DFT results

LAK predicts that SrCaB$_4$C$_4$ (space group P4/mcc) (remark: doubtful: it includes the strain energy of another functional's geometry) has an energy relative to the I422 ordering of -1.459 meV atom⁻¹.
LDA predicts that RbKP$_6$ (space group P4/nbm) (remark: doubtful: it includes the strain energy of another functional's geometry) has an energy relative to the I422 ordering of -2.838 meV atom⁻¹.